isolated Ir adatom at an Co-alloyed A-type step edge on Ir(111) (Co in alternate edge sites) by transition-state theory on r2SCAN+rVV10 with PBEsol's prefactor (remark: this method missed its lab check on barriers; the adatom is metastable, as it's lower once it enters or rearranges the surface; the added element's arrangement is assumed) -> Γ_hop per path for step descent at 25 °C 0.0077 s⁻¹, Γ_hop per path for step descent at 100 °C 6.1 s⁻¹, Γ_hop per path for step descent at 250 °C 12000 s⁻¹, Γ_hop per path for step descent at 400 °C 850000 s⁻¹
single Ru adatom at an A step (with a square microfacet), with Mg in every third site of its edge, of Ru(0001) by transition-state theory on r2SCAN+rVV10 with PBEsol's prefactor (remark: this method missed its lab check on barriers; the adatom is metastable, as it's lower once it enters or rearranges the surface; the slab's magnetism may be an artefact; the added element's arrangement is assumed) -> Γ_hop per path for step descent at 25 °C 0.035 s⁻¹, Γ_hop per path for step descent at 100 °C 24 s⁻¹, Γ_hop per path for step descent at 250 °C 40000 s⁻¹, Γ_hop per path for step descent at 400 °C 2.4e+06 s⁻¹
a single Rh adatom at an A step (with a square microfacet), with Ta in every second site of its edge, of Rh(111) by transition-state theory on PBEsol (remark: the same calculation in r2SCAN+rVV10 missed its lab check on barriers; the added element's arrangement is assumed) -> Γ_hop per path for step descent at 25 °C 17 s⁻¹, Γ_hop per path for step descent at 100 °C 2900 s⁻¹, Γ_hop per path for step descent at 250 °C 1.1e+06 s⁻¹, Γ_hop per path for step descent at 400 °C 2.8e+07 s⁻¹
single Ag adatom at an A step (with a square microfacet) of Co(0001) by transition-state theory on RPBE (remark: the same calculation in r2SCAN+rVV10 missed its lab check on barriers) -> Γ_hop per path for step descent at 25 °C 370000 s⁻¹, Γ_hop per path for step descent at 100 °C 7.2e+06 s⁻¹, Γ_hop per path for step descent at 250 °C 2.1e+08 s⁻¹, Γ_hop per path for step descent at 400 °C 1.4e+09 s⁻¹
single Mo adatom at a close-packed step of W(110) by transition-state theory on PBEsol with r2SCAN+rVV10's prefactor (remark: the same calculation in r2SCAN+rVV10 missed its lab check on barriers) -> Γ_hop per path for step descent at 25 °C 7.5e-22 s⁻¹, Γ_hop per path for step descent at 100 °C 4.1e-15 s⁻¹, Γ_hop per path for step descent at 250 °C 1.9e-07 s⁻¹, Γ_hop per path for step descent at 400 °C 0.0035 s⁻¹
single Cu adatom at a close-packed step of Ag(100) by transition-state theory on PBEsol with r2SCAN+rVV10's prefactor (remark: the same calculation in r2SCAN+rVV10 missed its lab check on barriers) -> Γ_hop per path for step descent at 25 °C 0.0055 s⁻¹, Γ_hop per path for step descent at 100 °C 5.2 s⁻¹, Γ_hop per path for step descent at 250 °C 13000 s⁻¹, Γ_hop per path for step descent at 400 °C 1e+06 s⁻¹
a single Au adatom at an A step (with a square microfacet) of Cu(111) by transition-state theory on RPBE with r2SCAN+rVV10's prefactor (remark: the same calculation in r2SCAN+rVV10 missed its lab check on barriers) -> Γ_hop per path for step descent at 25 °C 850000 s⁻¹, Γ_hop per path for step descent at 100 °C 1.5e+07 s⁻¹, Γ_hop per path for step descent at 250 °C 3.8e+08 s⁻¹, Γ_hop per path for step descent at 400 °C 2.3e+09 s⁻¹
lone Au adatom at an A-type step edge on the Au(111) surface by transition-state theory on PBEsol with r2SCAN+rVV10's prefactor (remark: the same calculation in r2SCAN+rVV10 missed its lab check on barriers) -> Γ_hop per path for step descent at 25 °C 5.5e+06 s⁻¹, Γ_hop per path for step descent at 100 °C 6.5e+07 s⁻¹, Γ_hop per path for step descent at 250 °C 1.1e+09 s⁻¹, Γ_hop per path for step descent at 400 °C 5.3e+09 s⁻¹
single Rh adatom at a close-packed step of Ta(110) by transition-state theory on PBEsol (remark: the same calculation in r2SCAN+rVV10 missed its lab check on barriers) -> Γ_hop per path for step descent at 25 °C 3.4e-15 s⁻¹, Γ_hop per path for step descent at 100 °C 7.8e-10 s⁻¹, Γ_hop per path for step descent at 250 °C 0.0010 s⁻¹, Γ_hop per path for step descent at 400 °C 2.5 s⁻¹
single Sb adatom at a close-packed step of Mo(110) by transition-state theory on r2SCAN+rVV10 (remark: this method missed its lab check on barriers; the slab's magnetism may be an artefact) -> Γ_hop per path for step descent at 25 °C 0.0016 s⁻¹, Γ_hop per path for step descent at 100 °C 1.7 s⁻¹, Γ_hop per path for step descent at 250 °C 4700 s⁻¹, Γ_hop per path for step descent at 400 °C 380000 s⁻¹